Simulation summary

## AbBcBbA BcCaCcB-stacked bilayer WSi2N4 with parallel layer orientation, under +4% biaxial strain, stacking listed bottom to top, anions in uppercase
LDA results
remark: not checked against measurements
valence band maximum relative to the vacuum above: -4.788 eV
conduction band minimum relative to the vacuum above: -3.892 eV

## β-Si3N4, Mg–C complex (Mg_{Si}–C_{N}), charge 0, spin 1/2, on the N site with 3 Si at a mean 1.73 Å, about C1 symmetry, nucleus: C with 1 N at 1.53 Å, 2 Si at 1.91 Å and 1 Mg at 2.27 Å, part of the defect and with the most spin
r2SCAN on HSE06 geometries results
remark: in a test radical the isotropic part was over 25% off the all-electron value
isotropic ¹³C hyperfine coupling a: 146 MHz
axial ¹³C hyperfine coupling b (A∥ = a + 2b): 69.1 MHz

## Cu(100) (clean surface), ordered monolayer of the sulfonic acid C6H6O3S (R-SO3H → RSO3* + ½ H2, R = phenyl), 5.26 molecules per square nanometre, with 2 in the computational cell
rev-vdW-DF2 results
remark: this kind of calculation missed its lab check; such tilts were far too large
mean tilt of the tails from the surface normal: 10.5 degrees

## N2 adsorbed on the Al/Cu-terminated (101) surface of θ-CuAl2
rev-vdW-DF2 results
N-N bond length within the adsorbate: 1.10 Å

## amorphous 1:4:1 indium-gallium-zinc oxide, O atom (bonded to 2 In and 1 Ga; 3.80 Å from the defect) at interstitial H (charge +1; as a hydroxyl; nearest metals Ga at 2.3 Å, Ga at 2.4 Å, Zn at 2.5 Å, Zn at 2.6 Å and Ga at 3.1 Å)
r2SCAN results
remark: such values missed their lab check; a learned potential made the glass
quadrupole coupling C_Q of ¹⁷O: 5.51 MHz
field-gradient asymmetry η: 0.26

## amorphous Ga2O3 (a-Ga2O3), Ga atom (bonded to 4 O; 3.37 Å from the defect) at interstitial H (charge +1; as a hydroxyl; nearest metals Ga at 2.4 Å, Ga at 2.4 Å, Ga at 2.6 Å, Ga at 2.7 Å and Ga at 3.4 Å)
r2SCAN results
remark: such values missed their lab check; a learned potential made the glass
quadrupole coupling C_Q of ⁷¹Ga: 20.7 MHz
field-gradient asymmetry η: 0.29

## ZB GaAs, diffusion of interstitial Cr, path: the lowest for long-range travel, charge +1
HSE06 results
remark: the same calculation in r2SCAN missed its lab check
lowest principal value of the saddle's elastic dipole less the ground state's orientation average (positive if it expands the crystal): -0.1 eV
middle principal value of the saddle's elastic dipole less the ground state's orientation average (positive if it expands the crystal): 3.5 eV
highest principal value of the saddle's elastic dipole less the ground state's orientation average (positive if it expands the crystal): 3.5 eV

## substitutional nitrogen (N_O) near the interface in an amorphous Al2O3-on-InGaZn4O7 stack, both layers amorphous, within non-crystalline InGaZn4O7, 6.4 Å from interface no. 1
r2SCAN results
remark: one site in one model; a metastable level in HSE06; the glass itself may hold the carrier; a nearby site is lower; a lower state of another sort isn't counted; includes a wider rearrangement of the stack; the same calculation in HSE06 missed its lab check
transition level above valence band of amorphous InGaZn4O7 (+5/+4): 0.56 eV